Computed values

compound; symmetry; functional; minimum first-shell distance around P [Å]; largest P–ligand distance in the first coordination shell [Å]
B₈N₇P; No. 6; DFT (PBEsol); 1.768; 1.844
Ga₅AlP₆; No. 8; DFT (PBE); 2.379; 2.387
MgTi₂P₂O₁₀; No. 14; DFT (PBEsol); 1.534; 1.547
In3N2P; Cm; DFT (PBE); 2.456; 2.539
Pb2P2O7; P21/c; DFT (PBEsol); 1.518; 1.595
ordered Ga₀.₂₅Al₀.₇₅P₀.₅As₀.₅; No. 6; DFT (PBEsol); 2.368; 2.396
BiP₆; No. 12; DFT (PBEsol); 2.243; 2.881
AlB₂N₂P; No. 8; r2SCAN+D3(BJ); 1.806; 2.032
P₂Se₃; No. 14; PBE+D3(BJ); 2.294; 2.347
K8LiAlP4; C2/m; DFT (PBE); 2.200; 2.345
NiPS₃; No. 12; r2SCAN+rVV10; 2.029; 2.161
monoclinic WP₂; -; DFT (PBEsol); 2.191; 2.774